Computed values

[r2SCAN on HSE06 geometries] BN in F-43m, vacancy of B, charge -1, spin 1, about Cs symmetry, nucleus: B with 4 N at 1.52 to 1.59 Å, 1.52 Å from the atom with the most spin, mean of 4 alike: e²qQ/h for ¹¹B = 0.47 MHz, spin density integrated over the atom's Voronoi cell = -0.007 electrons